A Ga atom (bonded to 4 O; 3.88 Å from the defect) at an O vacancy holding one H (charge -1; as H on metal; the missing O was bonded to 2 In and 1 Zn; nearest metals In at 2.0 Å, In at 2.1 Å, Zn at 2.7 Å, Zn at 3.5 Å and In at 3.6 Å) in a-InGaZnO4 at a low density of 5.53 g/cm³ was studied in HSE06 on r²SCAN geometries (remark: such values missed their lab check; a learned potential made the glass; it may ionize in a larger cell; metals trap two of the electrons, and in HSE06 such forms are almost never as stable as charge +1), where its ⁷¹Ga quadrupole coupling C_Q (eQV_zz/h) equals 19.8 MHz.